DFT results

Q: What does r²SCAN ΔSCF on r²SCAN+rVV10 geometries give for a C atom (in C8H23N2Si; bonded to 2 H, N and C; C-N 1.46 Å, C-C 1.52 Å; one of 2 alike) of reacted SiH2(NEt2)2 (turned into C8H23N2Si (with H from the slab, on Ru)) on Ru(0001) fully covered with fcc-site H (θ = 0.63 nm⁻²) (remark: not checked against measurements; other products may be lower)?
A: The initial-state part of the C 1s shift (relative to C bonded to 2 H, N and C in gaseous SiH2(NEt2)2, after adding the adsorbate-free surface's work function) is 1.43 eV.